* Ti-Pt-Ga compound TiPtGa (P6₃/mmc): GGA-PBE calculated band gap 0.00 eV
* TlAlF4 (P4/mmm): r2SCAN+rVV10 calculated least direct gap 4.79 eV
* cesium lithium gold iodide (Cs₂LiAuI₆) (I4/mmm): r2SCAN meta-GGA energy of formation -1.02 eV/atom
* FeK₃Te₂O₉ (P6₃/mmc): HSE06 hybrid DFT volume 13.2 Å³/atom
* bismuth indium telluride (BiInTe₃) (P3m1): rev-vdW-DF2 density 6.42 g/cm³
* Li-Mg-Pd compound LiMg₂Pd (Fm3̄m): GGA-PBE calculated band gap 0.00 eV
* LiSbSe₂ (P3̄m1): r2SCAN+rVV10 net moment 0.00 μB/atom
* Ti-Ag-Zn compound Ti₂AgZn (I4/mmm): r2SCAN meta-GGA density 6.86 g/cm³, energy above competing phases 79 meV/atom, cohesive energy 3.51 eV/atom, states at Fermi level 0.65 per eV per atom
* RbCdBr3 (Pnma): HSEsol calculated band gap 4.05 eV
* Cs2AgTeBr6 (I4/mmm): r2SCAN+rVV10 net moment 0.00 μB/atom
* manganese(IV) fluoride (C2): r2SCAN+U energy of formation -2.42 eV/atom; vs experiment: MnF4 (phase not stated): formation enthalpy -1108 kJ/mol (298 K)
* Li-Mg-Pb compound Li₂MgPb (F4̄3m): r2SCAN meta-GGA shear modulus 25.2 GPa, Young's modulus 61 GPa
* RuSiP3 (P-1): r2SCAN meta-GGA energy of formation -0.45 eV/atom
* RhMn₂GeO₆ (R3): r2SCAN+U density 5.99 g/cm³, energy above competing phases 44 meV/atom, states at Fermi level 0.28 per eV per atom
* barium magnesium zinc nitride (BaMgZnN₂) (P3̄m1): HSE06 hybrid DFT calculated band gap 1.76 eV
* rock-salt caesium chloride: r2SCAN meta-GGA density 3.25 g/cm³, energy above competing phases -320 meV/atom, cohesive energy 3.23 eV/atom; vs experiment: density 3.23 g/cm³ (halite type, high-temperature phase); CsCl (Pm-3m): cohesive energy 3.23 eV per atom